Q: What does r2SCAN+rVV10 on rescaled r2SCAN geometries give for interstitial Cl in TiAlN2 [I41/amd] (another low site, Cl takes a site of N and pushes that atom out, Cl next to 3 Al and 3 Ti and 5 N, host N displaced off the lattice sites, 0.24 Å from the nearest ideal N site) (remark: not checked against measurements; the small cell strains the interstitial, raising its energy)?
A: The energy relative to r2SCAN's most stable site (Cl next to 3 Al, 3 Ti and 5 N, host N displaced off the lattice sites), without zero-point energy is 0.14 eV.

Task: estimate the G0W0@ωB97X-D3(BJ)//ωB97X-D3(BJ) result for gaseous LaOBr (name: bromooxolanthanum) (remark: not checked against measurements).
Answer: binding energy of occupied level 1 counted down from the HOMO, degenerate levels counted once 9.0 eV, binding energy of occupied level 2 counted down from the HOMO, degenerate levels counted once 9.5 eV, binding energy of occupied level 3 counted down from the HOMO, degenerate levels counted once 9.7 eV, binding energy of occupied level 4 counted down from the HOMO, degenerate levels counted once 9.9 eV, binding energy of occupied level 5 counted down from the HOMO, degenerate levels counted once 10.0 eV and binding energy of occupied level 6 counted down from the HOMO, degenerate levels counted once 10.4 eV

Task: estimate the LDA result for a parallel-aligned van der Waals bilayer of MoSi$_2$N$_4$ with an AbBcBbA bottom layer and a BcCaCcB top layer (-2% in-plane biaxial strain, sites labeled bottom to top, uppercase for anions and lowercase for cations) (remark: not checked against measurements).
Answer: interlayer distance between facing atomic planes 3.012 Å, ΔV (top vacuum − bottom vacuum) 104.3 mV, rigid-layer shear mode frequency 15.2 cm-1, interlayer breathing mode of rigid layers 27.0 cm-1 and electrostatic potential offset Δφ of the upper layer relative to the lower (averaged over atomic positions) 101.3 mV

Task: estimate the r2SCAN on HSE06 geometries result for a substitutional Na atom in cubic diamond (C) (charge -1, spin 1, about C2v symmetry, nucleus: C with 4 C at 1.52 to 1.54 Å, 3.65 Å from the atom with the most spin, mean of 6 alike).
Answer: ∫(ρ↑ − ρ↓) dV over the atom's Voronoi cell 0.012 electrons

Task: estimate the rev-vdW-DF2 result for *CH$_2$CH$_2$CO → *CHCH$_2$CO + *H over Ir(100) (remark: not checked against measurements).
Answer: surface reaction energy ΔE, each adsorbate in its own cell -0.24 eV

Task: estimate the r2SCAN result for an O atom (bonded to 2 In and 2 Zn; to 2 In and 1 Zn without the defect; 2.73 Å from the defect) at interstitial H (charge -1; as a hydroxyl; nearest metals Zn at 2.6 Å, Zn at 2.6 Å, In at 2.6 Å, In at 2.8 Å and In at 2.8 Å) in amorphous 2:1:3 indium-gallium-zinc oxide (remark: not checked against measurements; a learned potential made the glass; it may ionize in a larger cell; metals trap two of the electrons, and in HSE06 such forms are almost never as stable as charge +1; includes a lasting rearrangement of the glass; without the cell's charged background, about 0.2 eV higher per unit of positive charge; with the core hole its sign may differ).
Answer: initial-state O 1s core-level binding energy shift relative to the O average in the defect-free film 0.07 eV and change in the atom's initial-state O 1s binding energy on introducing the defect 0.29 eV

Q: What does ωB97M-V//ωB97X-D3(BJ) give for gaseous Co(CO)2(NO)(OH2) (name: aquadicarbonyl(nitrosyl)cobalt) (remark: spin-contaminated)?
A: The change in cation energy upon geometry optimization from the neutral structure is -0.69 eV.

Q: What does r2SCAN+rVV10 give for a 6-atom Sb cluster on bare Ge(100), with buckled dimers (p(2×2)) (lowest heaped or upright form) (remark: may include a change of the surface itself)?
A: The shortest Sb-Sb distance in the cluster is 2.85 Å, the distance to the nearest surface Ge atom is 2.60 Å, the Σq_Bader over the cluster atoms is 0.17 e, the net spin magnetisation of the cluster by Hirshfeld partitioning is 0.0 Bohr magnetons and the cluster–support adhesion energy, E$_{adh}$ (gas-phase cluster fixed in the adsorbed geometry as reference, positive for binding) is 8.61 eV.